Compound & System & Theory & Remark & Result \\
\hline
α-cristobalite SiO2(101) with 4.9 single silanols per nm² & reaction O-H* + SiMe3(NC4H8) → O-SiMe3* + pyrrolidine (first ligand exchange), 1.63 nm² cell & HSE06-D3(BJ)//r2SCAN+rVV10 & r2SCAN+rVV10 missed its lab check on barriers; a higher saddle may lie on the way; a lower path may exist; the by-product is still bonded & reverse barrier (from the adsorbed products) 0.04 eV \\
bromine-passivated Ge(100)-2×1 surface with one bromine atom on each dimer atom & etch step (*Ge)2GeBr2 + HF(g) → (*Ge)GeBr2F + *GeH (HF breaking the Ge-Ge back bond; once the site has reacted with 1 Br2), cell area 1.28 nm² & HSE06-D3(BJ)//r2SCAN+rVV10 & r2SCAN+rVV10 missed its lab check on barriers; a barrierless path may exist; a higher saddle may lie on the way; a ligand bridges two atoms, which the equation doesn't show; includes the strain of a crowded layer; other bonds change too; the saddle covers only a later part of the step; the saddle covers only part of the step & reverse barrier 0.49 eV \\